First-principles data

Task: estimate the HSE06 hybrid DFT result for an O vacancy near the interface of monoclinic HfO₂ with its (001) face on amorphous SiO₂ (5.9 Å into the monoclinic HfO2 from interface 1, total charge 0, reaction: among the atoms of the O vacancy + H2, a step that breaks Hf-H, Hf-H and Hf-H and forms Hf-H and Hf-H) (remark: one path at one site in one model; a more direct path may be much lower; not checked against measurements).
Answer: activation barrier in the forward direction 0.25 eV and E_TS − E_FS 0.14 eV

Task: estimate the HSE06 on r2SCAN geometries result for an O atom (bonded to 2 In and 1 Zn at 1.92 to 2.14 Å) in amorphous In-Zn oxide (In:Zn = 1:1) (defect-free, quenched sample 1) (remark: such values missed their lab check; a learned potential made the glass).
Answer: ¹⁷O quadrupole coupling C_Q (eQV_zz/h) 4.79 MHz

Q: What does rev-vdW-DF2 give for a single F atom adsorbed on a free-standing β-arsenene monolayer (remark: depends on the cell's size; such values missed their lab check)?
A: The (+/0) defect level above the top of the valence band is 0.20 eV, the (+/0) defect level below the bottom of the conduction band is 1.36 eV and the CTL (+1/0) w.r.t. vacuum is -5.29 eV.

Task: estimate the r2SCAN meta-GGA result for an In atom (bonded to 6 O; 3.59 Å from the defect) at an O vacancy holding one H (charge +1; as H on metal; the missing O was bonded to 2 In, 1 Ga and 1 Zn; nearest metals Ga at 1.8 Å, In at 2.2 Å, In at 2.3 Å, Zn at 2.4 Å and In at 3.6 Å) in non-crystalline InGaZnO₄ formed by cooling at 270 kelvin per picosecond (remark: not checked against measurements; a learned potential made the glass; without the cell's charged background, about 0.2 eV higher per unit of positive charge; with the core hole its sign may differ).
Answer: In 1s binding energy shift in the initial-state approximation, relative to the In mean in the pristine film -0.06 eV and initial-state ΔBE(In 1s) vs. the same atom without the defect 0.12 eV

Q: What does ωB97M-V//r2SCAN+rVV10 give for the etch reaction MgO(s) + 2 Hacac(g) → Mg(acac)2(g) + H2O(g) of MgO (bulk) (Fm-3m) (remark: only r2SCAN+rVV10 has a lab check's verdict)?
A: The overall reaction energy, normalized per atom removed is 0.25 eV.

Q: What does detailed balance with unit sticking on rev-vdW-DF2 give for MoOI₄ on the Mo/Si-terminated (110) surface of tetragonal MoSi₂ (remark: this method missed its lab check on binding energies)?
A: The log10 of the desorption rate constant in s⁻¹ at 200 °C is -49.4, the log10 of the desorption rate constant in s⁻¹ at 300 °C is -37.5 and the log10 of the desorption rate constant in s⁻¹ at 400 °C is -29.1.

Q: What does ωB97M-V//r2SCAN+rVV10 give for the reaction [C2H2N3]* + Ru(EtCp)2 → EtCp* + [C2H2N3]Ru(EtCp) (Ru(EtCp)2 = bis(ethylcyclopentadienyl)ruthenium) at a full inhibitor layer of 1,2,4-triazole (bound by triazole + NH2* → C2H2N3* + NH3; 3.4 per nm²), less one molecule per cell, on amorphous Si3N4 with 4.3 NH2 and 4.3 NH per nm² (1.16 nm² cell) (remark: not checked against measurements; from a constrained structure, not a true saddle; its edge-sharing tetrahedra may be unusually reactive; one patch of a glass that a learned potential made; the slab has a lower form)?
A: The ΔE‡ relative to the separated reactants is 4.71 eV and the transition-state energy relative to the adsorbed state is 6.03 eV.

Task: estimate the HSE06-D3(BJ)//r2SCAN+rVV10 result for the etch step PF3(g) → F (on 1 Ti) + PF2 (on 1 O and 1 Ti) (PF3 breaking its P-F bond) on bare anatase TiO₂(101) slab (1.16 nm² cell) (remark: not checked against measurements).
Answer: ΔE‡ relative to the adsorbed reactants 0.79 eV, saddle-point energy relative to the separated-reactant asymptote 0.28 eV, E_a (reverse) 1.44 eV and overall energy barrier (largest rise from any state to a later one) 0.79 eV

Q: What does RPBE + dilute-defect thermodynamics give for Si on Ta's site in Ta2Si (I4/mcm) (remark: not checked against measurements)?
A: The effective energy of formation of the defect at low temperature, stoichiometric crystal is 2.42 eV.

Q: What does r2SCAN+rVV10 + spin-orbit coupling give for free-standing monolayer GaSe (remark: such values missed their lab check)?
A: The E_VBM vs. vacuum is -6.06 eV.

Q: What does RPBE//r2SCAN+rVV10 give for the reaction Al(CH3CN)* + 3 F* → Al vacancy + AlF3(CH3CN)(g) at a top Al atom (originally bonded to 5 F) on α-AlF₃(01-12), five-coordinated site (1.92 nm² cell) (remark: not checked against measurements)?
A: The desorption energy of the volatile etch product is 3.24 eV.

Q: What does r2SCAN meta-GGA give for GaN (P63mc) at a doping level of 2.7×10²¹ cm⁻³ (6.25% substitution of N by Ge) (periodic array of neutral dopants, at the undoped r2SCAN lattice, no spin-orbit coupling) (remark: not checked against measurements)?
A: The band velocity relative to the undoped band's (corrected for the array's band folding, valence band, at the level that one hole per dopant would reach) is 0.97, the Bloch spectral weight retained by the unfolded valence band at the level corresponding to one hole per dopant is 55 %, the share of the band on Ge (valence band, at the level that one hole per dopant would reach) is 0.2 % and the share of the band on the replaced atom before doping (valence band, at the level that one hole per dopant would reach) is 4.8 %.

Task: estimate the rev-vdW-DF2//r2SCAN+rVV10 result for the reaction SiH4(g) → SiH3* + H* (dissociative adsorption; SiH3 goes to the Ge atom and H to the Sn atom) at the two atoms of one dimer (bare Ge and bare Sn) on otherwise H-passivated Ge(001)-2×1 surface (2.56 nm² cell) (remark: not checked against measurements).
Answer: E_ads before reaction (negative = bound) -0.25 eV and E_rxn (product vs. separated reactants) -0.93 eV

Q: What does CCSD(T)//PBE0-D3(BJ) give for the gas-phase reaction Ga(Me-amd) + H2O → Ga(OH) + HMe-amd (Me-amd: N,N'-dimethylacetamidinato) (remark: not checked against measurements)?
A: The ΔH_rxn at 298 K is -4.5 kJ mol⁻¹.

Q: What does ωB97X-D3(BJ) give for gaseous SiEt(OMe) (name: ethyl(methoxo)silicon)?
A: The zero-point energy is 2.940 eV.

Q: What does LAK give for interstitial N in a heterostructure of amorphous Al₂O₃ between TaN(001) electrodes carrying 4.8 extra O per square nanometre (in the electrode's outer plane at interface 1, 8.0×10¹³ per cm²) (remark: one site in one model)?
A: The QTAIM atomic charge of N is -1.53 e.

Q: What does harmonic transition-state theory on rev-vdW-DF2 give for the reaction Ti(N(CH3)2)2(NH2)Cl* → Ti(N(CH3)2)2(NH)Cl* + H* on N/Ti-terminated TiN(100) (remark: this method missed its lab check on barriers)?
A: The log10 of the rate constant of the forward reaction in s⁻¹ at 200 °C is 2.1, the log10 of the rate constant of the forward reaction in s⁻¹ at 300 °C is 4.0, the log10 of the rate constant of the forward reaction in s⁻¹ at 400 °C is 5.3 and the log10 of the reverse rate coefficient in s⁻¹ per surface site at 300 °C, for unit coverages of the reacting species is 6.5.

Q: What does LAK give for BaZn₅ (Cmcm, #63) (r2SCAN structure, axes c < b < a)?
A: The ⟨v_F⟩ is 5.97 ×10⁵ m/s.

Q: What does r2SCAN-D4/SMD//B3LYP-D4 give for the aqueous cleavage of the Si-O bond of Si(C3H7)(OH)2-OSiH3 (a cluster model of a low-k film or a silane's monolayer) by acid hydrolysis with H3O⁺ (3 further explicit waters, etchant at 1 mol/L, associative path) (remark: this method missed its lab check; in ωB97M-V/SMD it lies below a neighboring minimum, so is no barrier from that side; probably too high, as the hydronium must stay beside the bond)?
A: The Gibbs free energy of the first transition state (Si-O bond formation and 2 H transfers) relative to the separated reactants at 25 °C is 86.4 kJ mol⁻¹.

Q: What does scalar-relativistic MP2 give for the Rh + Pb system (two neutral atoms in free space) (lowest electronic state found, relative to the separate atoms) (remark: not checked against measurements)?
A: The E_int at R = 0.8 Å is 790.0 eV, the E_int at R = 0.9 Å is 484.6 eV and the E_int at R = 1 Å is 307.3 eV.

Task: estimate the HSE06 on r2SCAN+rVV10 geometries result for antipolar o-HfO₂ (Pbca) with 12.5% of cation sites occupied by Ga and 12.5% by Ta (stress-free, one quasi-random Hf24Ga4Ta4O64 cell) (remark: not checked against measurements).
Answer: ΔE relative to the polar Pca2_1 phase 23.5 meV per formula unit

Q: What does r2SCAN+rVV10 give for Os substituting for Mo in free-standing monolayer 2H-MoSe₂ (remark: such values missed their lab check)?
A: The (2+/+) defect level above the top of the valence band is -0.10 eV, the (2+/+) defect level below the bottom of the conduction band is 1.67 eV, the CTL (+2/+1) w.r.t. vacuum is -5.68 eV, the (+/0) defect level above the top of the valence band is 0.66 eV, the (+/0) defect level below the bottom of the conduction band is 0.91 eV and the CTL (+1/0) w.r.t. vacuum is -4.92 eV.

Q: What does one-shot HSE06 on r2SCAN+rVV10 orbitals and geometries give for a T-phase (P42/nmc) ZrO₂ (100) film with 4 layers of metal ions and vacuum on both sides (indexed on a 3.6 × 3.6 × 5.2 Å cell, bare) (remark: not checked against measurements; the film left that phase as it relaxed, and what it became depends on the search)?
A: The slab energy in excess of the bulk crystal divided by the total area of both surfaces is 1.075 J/m2 and the energy with respect to the bulk monoclinic (P21/c) phase is 724.4 meV per cation.

Q: What does ωB97M-V//ωB97X-D3(BJ) give for gaseous WF6(SMe2) (name: (dimethyl sulfide)hexafluorotungsten)?
A: The S 3p character of the orbital vacated on vertical ionization is 70 %, the F 2p character of the orbital vacated on vertical ionization is 10 %, the H 1s character of the orbital vacated on vertical ionization is 9 %, the W 5d character of the orbital vacated on vertical ionization is 5 % and the root-mean-square (RMS) radius of the orbital from which the electron is removed in vertical ionization is 1.8 angstrom.

Task: estimate the r2SCAN+rVV10//rev-vdW-DF2 result for Al(CH₃)Cl* → AlCl* + CH₃* on the Al-terminated γ-TiAl (110) surface (remark: the same calculation in rev-vdW-DF2 missed its lab check; the slab's lower magnetic state isn't used; the top lies below the separated reactants or products).
Answer: E_a from the adsorbed reactant 0.40 eV

Task: estimate the transition-state theory on r2SCAN-D4//PBE0-D3(BJ) result for the gas-phase reaction Hf(NMe2)3(NEtMe) → HfH(NMe2)3 + MeN=CHMe (remark: not checked against measurements; the saddle lies below the separated products).
Answer: log10 k_uni (s⁻¹) in the high-pressure limit at 200 °C -5.0, log10 k_uni (s⁻¹) in the high-pressure limit at 300 °C -1.9 and log10 k_uni (s⁻¹) in the high-pressure limit at 400 °C 0.4

Q: What does HSE06 ΔSCF give for a Si atom (bonded to 1 O at 1.73 Å and 2 Si at 2.40 Å; 0.0 Å from the defect's centre; 0.2 Å into the Si from the Si/SiO2 interface at the channel's upper face) at a Si dangling bond (backed by two Si and one O) (charge -1; 0.2 Å into the Si from the Si/SiO2 interface at the channel's upper face) in a stack of HfO₂/SiO₂ doped with La on (001)-oriented Si (remark: atoms' shifts narrowly missed their lab check; one small model of the interface; the frozen core made Si's shifts 12% too large in test molecules)?
A: The Si 2p core-level shift (CLS) referenced to the same atom in the defect-free cell is -1.69 eV.

Q: What does optB88-vdW//rev-vdW-DF2 give for adsorbed BOC(CF₃)(CHC(CF₃)(O)) on Ru(0001) (remark: the same calculation in rev-vdW-DF2 missed its lab check)?
A: The E_form relative to BH₃, H₂O, CH₄, HF and H₂ gases is 5.85 eV.

Q: What does r2SCAN meta-GGA give for an O atom (bonded to 2 Ga and 1 Zn; 3.47 Å from the defect) at an O vacancy holding one H (charge +1; as H on metal; the missing O was bonded to 2 Ga and 1 Zn; nearest metals Ga at 1.8 Å, Zn at 2.2 Å, Ga at 2.8 Å, Ga at 3.1 Å and Ga at 3.3 Å) in amorphous Ga-Zn oxide (Ga:Zn = 2:1) (remark: such values missed their lab check; a learned potential made the glass; the sign means little, as η is near 1)?
A: The ¹⁷O quadrupole coupling C_Q (eQV_zz/h) is 4.48 MHz and the quadrupolar asymmetry parameter η_Q is 0.98.

Task: estimate the DLPNO-CCSD(T)/CBS//B3LYP-D4 plus ωB97M-V/SMD solvation with no outer waters and a literature proton hydration energy result for the aqueous equilibrium [Ge(H3SiO4)(OH)3] + H2O ⇌ [Ge(H3SiO4)(OH)4]⁻ + H⁺ (ligand, in any protonation state: silicate) (remark: the same calculation in ωB97M-V/SMD missed its lab check; the method's mean absolute error on like measurements is 4.4 log units).
Answer: acid dissociation exponent at 25 °C 11.1

Q: What does RPBE give for C-segregated Ru(0001)/TiN(001) coincidence interface (one solute atom per 1.01 nm², matched at 16:11 surface cells, rotated by 4.3°, TiN strained by 3.1% and -0.2%) (remark: the same calculation in r2SCAN missed its lab check; an idealized interface, with no sites tried inside the TiN)?
A: The solute-induced change in the work of separation per solute atom in the Rice-Wang model, solute on the TiN side after fracture (negative = embrittling) is 1.43 eV.

Q: What does r2SCAN meta-GGA give for MgCu2-type BaPt₂ (r2SCAN structure)?
A: The ballistic conductance per unit area across the (001) plane is 0.368 ×10¹⁵ S/m², the ballistic conductance per unit area across the (110) plane is 0.369 ×10¹⁵ S/m² and the ballistic conductance per unit area across the (111) plane is 0.364 ×10¹⁵ S/m².